Simulation summary

HSE03 run on Bi2 Sb2 Sc2 Te9 in Cm, monoclinic, sheet, 1 monolayer finished: calculated smallest direct gap = 1.426 eV
HSE06 run on (110)-oriented As1 La1 Pt1 surface in I41md, tetragonal, 7.4 Å thick film finished: calculated smallest direct gap = 0.466 eV
PBEsol run on YSc4N5 in C2/m, (100) surface, 18.6 Å film finished: calculated smallest direct gap = 0.265 eV
HSE06 run on In4AlAsSb4 in Imm2 finished: calculated smallest direct gap = 0.502 eV
HSE06 run on (11-20)-oriented As1 Cd1 In1 S1 surface in R3m, rhombohedral, 8.5 Å thick film finished: calculated smallest direct gap = 2.022 eV
rSCAN run on Ge2 S1 Te1 in P21/m, monoclinic finished: calculated smallest direct gap = 0.878 eV
HSE06 run on In1 P1 in P42/mnm, tetragonal finished: calculated smallest direct gap = 1.509 eV [expt.: In1 P1 (zincblende, F-43m): band gap 1.42 eV (0 K)]
HSE06 run on Cs2N3Br in P4/mbm, (100) surface, 12.5 Å film finished: calculated smallest direct gap = 4.857 eV
HSE06 run on Ca2Zr3O8 in C2/m, (100) surface, 15.7 Å film finished: calculated smallest direct gap = 4.794 eV
HISS+SOC run on Br1 Mg1 Sb1 Se2 in C2/m, monoclinic finished: calculated smallest direct gap = 2.493 eV
HSE06 run on O3 Ti2, (11-20) film, thickness t ≈ 8 Å (remark: doubtful) finished: calculated smallest direct gap = 0.497 eV
PBEsol run on (010)-oriented brookite TiO2 surface in Pbca, orthorhombic, 13.8 Å thick film finished: calculated smallest direct gap = 2.308 eV [expt.: bulk TiO2 (brookite, Pbca): band gap 3.0 eV]
HISS run on (100)-oriented Ba1 Cu1 P1 S4 surface in I-4, tetragonal, 16.9 Å thick film finished: calculated smallest direct gap = 3.818 eV
HSE12s+SOC run on Al2B2N3As in Cm, (010) surface, 4.0 Å film (remark: doubtful: a label or description may not fit the structure that was computed) finished: calculated smallest direct gap = 1.861 eV
HSE06 run on Al1 Si1 Te1 in R-3m, rhombohedral, sheet, N = 2 layers finished: calculated smallest direct gap = 2.220 eV
rev-vdW-DF2 run on Ga4 In2 Se3 Te3 in Cm, monoclinic finished: calculated smallest direct gap = 0.598 eV